{"compound": "SrCaZnSbP", "space_group": "Cmc2_1, no. 36", "method": "r2SCAN+rVV10 shifted to the HSE06 gap", "calculated E_onset − Eg [eV]": 1.27, "direct absorption onset at α = 10 μm⁻¹ [eV]": 2.33, "α_dir(589 nm) [per μm]": 5.5, "limiting efficiency of a 0.5-micrometre-thick solar cell based on the direct absorption spectrum [%]": 6.4}
{"compound": "AgAuZnGa", "space_group": "F-43m", "method": "r2SCAN meta-GGA", "total DOS at the Fermi energy calculated with SOC [per eV per atom]": 0.19}